formula & case & method & remark & arithmetic mean of the H-O ICOHP over added H atoms bonded to 1 O [eV] & avg. H-O bond order from ICOBI, added H on 1 O \\
\hline
(111) surface of cubic bixbyite In₂O₃, initially clean, following adsorption of 10.1 HF nm⁻² & 1.78 nm^2 surface supercell & r²SCAN+rVV10 & a rebuilt layer, which a real surface needn't reach; from a provisional projection & -9.09 & 0.74 \\
initially clean amorphous HfO₂ after adsorption of 15.1 HF/nm² & 1.20 nm^2 surface supercell & r²SCAN+rVV10 & a rebuilt layer, which a real surface needn't reach; from a provisional projection; one patch of a glass that a learned potential made & -8.97 & 0.70 \\
(010)-oriented β-Ga₂O₃ with a hydroxylated surface (5.8 bridging and 5.8 terminal OH per nm²), treated with HCl to an adsorbed density of 5.8 nm⁻² & 1.37 nm^2 surface supercell & r²SCAN+rVV10 & a rebuilt layer, which a real surface needn't reach; from a provisional projection & -8.81 & 0.70 \\
hydroxylated (111) surface of MgO bearing 13.1 bridging OH groups per nm², following uptake of 1.1 HF molecules per nm² & 0.92 nm^2 surface supercell & r²SCAN+rVV10 & a rebuilt layer, which a real surface needn't reach; from a provisional projection & -9.08 & 0.83 \\
OH-bearing a-SiO₂ + 1.4 HCl(ads)/nm² in a rearranged geometry & 1.45 nm^2 surface supercell & r²SCAN+rVV10 & a rebuilt layer, which a real surface needn't reach; from a provisional projection; one patch of a glass that a learned potential made & -9.30 & 0.77 \\
wurtzite ZnO(101̄0) with 6.0 H/nm² adsorbed on the bare surface & 1.34 nm^2 surface supercell & r²SCAN+rVV10 & from a provisional projection & -9.23 & 0.77 \\
OH-bearing a-Ta₂O₅ + 6.3 HF(ads)/nm² in a rearranged geometry & 1.27 nm^2 surface supercell & r²SCAN+rVV10 & a rebuilt layer, which a real surface needn't reach; from a provisional projection; one patch of a glass that a learned potential made & -9.25 & 0.74 \\
m-ZrO₂(1̄11), initially bare, θ(HCl) = 3.0 nm⁻² & 1.33 nm^2 surface supercell & r²SCAN+rVV10 & from a provisional projection & -9.18 & 0.76 \\